Computed values

Calculations on Si3Al5 in Cmmm with LDA (remark: doubtful) yield a density of states within about 0.2 eV of the Fermi level of 0.380 states/eV per atom.

Calculations on tetragonal CaCu2Ge2 in I4/mmm with HISS yield a density of states within about 0.2 eV of the Fermi level of 0.244 states/eV per atom.